First-principles data

TaN in P-62m, dissolved Hf, rich limits set by the pure elements or spontaneous vacancies, ignoring other compounds by optB86b-vdW on r²SCAN geometries (remark: the same calculation in r2SCAN missed its lab check; may not be converged with the cell's size; this route is in doubt) → activation energy for Ta-vacancy-mediated diffusion at equilibrium under Ta-rich conditions, referenced to the most stable site 6.56 eV, activation energy for Ta-vacancy-mediated diffusion at equilibrium under N-rich conditions, referenced to the most stable site 3.88 eV